Calculated properties

* monoclinic hafnium dioxide, (C_O + La_Hf) complex, charge +2, spin 1/2, on the O site with 3 Hf at a mean 2.08 Å, about C1 symmetry, nucleus: O with 1 C at 1.40 Å and 3 Hf at 2.22 to 2.39 Å, 1.4 Å from the atom with the most spin: DD-PBE0 on HSE06 geometries isotropic ¹⁷O hyperfine constant A_iso -16.8 MHz, anisotropic ¹⁷O hyperfine coupling constant b (A∥ = a + 2b) -18.7 MHz, ¹⁷O CQ -6.77 MHz, spin-up minus spin-down electron count in the atom's Voronoi cell 0.104 electrons